First-principles data

Compound, Symmetry, Case, Method, Result
Ag3AlO4, P-43n, -, r²SCAN, volume 12.8 Å³ per atom
Ni45IrTe32, Pm, -, r²SCAN, bulk modulus 73 GPa
RhO(OH), P63mc, without spin polarization, r2SCAN+rVV10, density 6.14 g/cm³; cohesive energy 4.46 eV/atom
Al3TaMo4O20, P-1, -, r2SCAN+U, shear modulus 30 GPa; Young's modulus 74 GPa
Gd3Mg2AlSi2O12, I41/acd, -, r²SCAN, energy of formation -3.41 eV per atom
ordered Ge0.5Si0.5(01-12) slab, R-3m, -, r²SCAN, surface energy 1.29 J/m²
AlBN2, Pna21, -, r²SCAN, energy of formation -1.27 eV per atom
Ga2SiS2, P-3m1, -, "r2SCAN+D4, at 300 K with vibrations", volume at 300 K with vibrations by r2SCAN 21.65 Å³ per atom
Mg2AsN3, Cmc21, -, QSGW, computed band gap 5.60 eV
K2Mo2O7, C2/m, -, HSE, computed band gap 5.52 eV
Mo3Ga2B4, Immm, neutral V_{Ga} center, r²SCAN, change of the net moment by a vacancy 0.00 μB
KAs(101) slab, P212121, -, r2SCAN+rVV10, surface energy 0.30 J/m²
RhSe2, Pnma, -, r²SCAN, bulk modulus 102 GPa
Ca2CuAlO3S, P4/nmm, -, r²SCAN, volume 12.8 Å³ per atom
CaDyCo2Si2, P4/nmm, -, "r2SCAN, with faces that a learned potential relaxed and DFT didn't", "formation energy of a 5 nm particle, from slabs that a learned potential relaxed and DFT didn't -0.420 eV per atom"
MnCo4Al5, R-3m, (11-20) surface, r²SCAN, work function 4.68 eV